First-principles data

According to r²SCAN, Sc7In (Fm-3m) has a mean atomic volume of 24.3 Å^3/atom. At the PBEsol level, rhombohedral CsLi2AsBr6 (R-3, no. 148) shows a VRH shear modulus G of 6.94 GPa, a polycrystalline Young's modulus (Hill) of 17.76 GPa, a c11 of 29.81 GPa, a c12 of 8.89 GPa and a c13 of 5.95 GPa. According to r²SCAN, tetragonal Ac2SeSBr2 (P-4m2, no. 115) (+1% biaxial strain parallel to (001)) has a mean atomic volume of 33.8 Å^3/atom. At the HSE06 level, YAu (Cmcm) (on the lattice of YPd) shows a frequency of the lowest Γ-point optical mode (negative values denote imaginary frequencies) of 76.92 cm-1.